Simulation summary

* wurtzite GaN (space group P6<sub>3</sub>mc, #186), Mn–Sc defect pair (MnGa–ScGa), charge +1, spin 3/2, about Cs symmetry, nucleus: Ga with 4 N at 1.92 to 1.97 Å, 3.24 Å from the atom with the most spin, mean of 2 alike: HSE06 (remark: the isotropic part lacks core polarization) gallium-69 contact hyperfine constant 19.4 MHz, Ga-69 dipolar hyperfine constant A<sub>dip</sub> (A∥ = A<sub>iso</sub> + 2A_dip) 1.61 MHz